{"formula": "Pd6SnPo2", "sg": "I4mm", "xc": "r²SCAN", "flat-surface solar absorptance [%]": 36, "−Re(ε)/Im(ε) at a wavelength of 633 nm": 0.42, "reflectance at 633 nm [%]": 63, "luminous transmittance in daylight (10 nm film) [%]": 26}